DFT results

When a Ga atom (bonded to 5 O; 3.07 Å from the defect) at interstitial H (charge +1; as a hydroxyl; nearest metals Ga at 2.4 Å, In at 2.6 Å, In at 2.8 Å, Zn at 2.9 Å and Ga at 3.1 Å) in amorphous InGaZnO4 (cooled at 270 K/ps) is calculated with r²SCAN (remark: not checked against measurements; a learned potential made the glass; without the cell's charged background, about 0.2 eV higher per unit of positive charge; with the core hole its sign may differ), the Ga 1s binding energy shift in the initial-state approximation, relative to the Ga mean in the pristine film is -0.37 eV and the initial-state gallium 1s core-electron binding energy minus that of the same atom without the defect is 0.10 eV.
When a Ga atom (bonded to 4 O; 3.66 Å from the defect) at an O vacancy holding one H (charge -1; as H on metal; the missing O was bonded to 1 Ga and 3 Zn; nearest metals Ga at 1.6 Å, Zn at 1.6 Å, Ga at 2.0 Å, Ga at 3.2 Å and Ga at 3.3 Å) in amorphous InGaZnO_x (In/Ga/Zn molar ratio 1/3/2) is calculated with r²SCAN (remark: not checked against measurements; a learned potential made the glass; it may ionize in a larger cell; metals trap two of the electrons, and in HSE06 such forms are almost never as stable as charge +1; without the cell's charged background, about 0.2 eV higher per unit of positive charge; with the core hole its sign may differ), the Ga 1s binding energy shift in the initial-state approximation, relative to the Ga mean in the pristine film is 0.33 eV and the initial-state gallium 1s core-electron binding energy minus that of the same atom without the defect is 0.10 eV.